Computed values

According to DFT-r2SCAN, rhombohedral Cu$_3$Ni in R$\bar{3}$m has a width of the hyperbolic region of 0.00 eV and an average interband ε₂ between 800 and 2500 nm of 32.
At the DFT-r2SCAN level, ScCu2Ga2 in P4/nmm shows a width of the hyperbolic region of 0.00 eV and an average interband ε₂ between 800 and 2500 nm of 30.
At the DFT-r2SCAN level, tetragonal CMgPdRh$_2$ in P4/mmm shows a width of the hyperbolic region of 0.00 eV and an average interband ε₂ between 800 and 2500 nm of 38.
According to r²SCAN+rVV10, trigonal STe$_2$Y$_3$ in P$\bar{3}$m1 has a width of the hyperbolic region of 0.00 eV and an average interband ε₂ between 800 and 2500 nm of 22.
At the DFT-r2SCAN level, hexagonal B$_2$CaLaNi$_8$ in P6/mmm shows a width of the hyperbolic region of 0.00 eV and an average interband ε₂ between 800 and 2500 nm of 46.
At the DFT-r2SCAN level, triclinic AgAl$_3$Mg in P$\bar{1}$ shows a width of the hyperbolic region of 0.00 eV and an average interband ε₂ between 800 and 2500 nm of 78.
According to DFT-r2SCAN, orthorhombic GaRh$_6$Sc$_5$ in Immm has a width of the hyperbolic region of 0.00 eV and an average interband ε₂ between 800 and 2500 nm of 48.
At the r²SCAN+rVV10 level, rhombohedral AlBaSrZn in R3m shows a width of the hyperbolic region of 0.00 eV and an average interband ε₂ between 800 and 2500 nm of 32.
According to DFT-r2SCAN, monoclinic AuZn$_2$Zr$_2$ in C2/m has a width of the hyperbolic region of 0.00 eV and an average interband ε₂ between 800 and 2500 nm of 44.
At the DFT-r2SCAN level, Sr2Zn2In in C2/c shows a width of the hyperbolic region of 0.00 eV and an average interband ε₂ between 800 and 2500 nm of 45.
At the DFT-r2SCAN level, tetragonal CCa$_2$InIr in P4/mmm shows a width of the hyperbolic region of 0.00 eV and an average interband ε₂ between 800 and 2500 nm of 29.
At the DFT-r2SCAN level, La2ScAl3 in R-3m shows a width of the hyperbolic region of 0.00 eV and an average interband ε₂ between 800 and 2500 nm of 50.